Computed values

1. monoclinic ZrO₂(-111) hydroxylated to 4.5 bridged OH groups/nm², Si atom (in SiH2; bonded to 2 H, and to 2 O of the surface) of reacted SiH2Cl2 (split into SiH2 (on O) and 2 × Cl (on Zr)), surface concentration Γ = 0.75 nm⁻²: r2SCAN ΔSCF on r2SCAN+rVV10 geometries (remark: its lab check passed, but had no case like this; other products may be lower) Si 2p3/2 binding energy (referenced to the vacuum level of the adsorbate-free surface, calibrated to one measured line) 106.33 eV